With PBEsol at r2SCAN's lattice, we obtain for the complex formed by antisite silicon on the carbon sublattice and a titanium-for-silicon substitution in 4H-SiC (4H polytype, charge 0, C3v symmetry, atom: the defect's Si, with 3 Si and 1 Ti as neighbours) an Einstein frequency along the stiffest axis (all other atoms fixed) of 458 cm⁻¹.